According to r²SCAN+rVV10, CuGa2Se3Br (space group Cm) has an energy offset between the first and second valence bands of 0.25 eV.